DFT results

| Compound | Symmetry | Case | Functional | Lowest optical phonon at the zone centre (negative if imaginary) [cm⁻¹] |
|---|---|---|---|---|
| zirconium monotelluride (ZrTe) | P4/nmm, #129 | ε_biax = -1.2% in the (001) plane | vdW-DF3-opt1 | 71.06 |
| Na2ThSb2 | P-3m1, #164 | - | PBEsol+D4+SOC | 94.58 |